Formula, Symmetry, Functional, ΔE (vs. P43212 phase) [meV per atom]
lonsdaleite Ge, -, DFT (PBE), -124.2
CdP2, #205, PET-MAD-S 1.6 (machine-learned potential), 358.5